TiTaZnC, (11-20) surface slab, about 9 Å thick (on the ordered crystal's own axes), with Al for the outermost Ti by DFT-PBEsol → workfunction 4.1 eV
MoOCl₃ (C2, monoclinic), P-on-O substitution (PO), 1 in 6 by DFT (r2SCAN) → total magnetic moment per cell 5 μB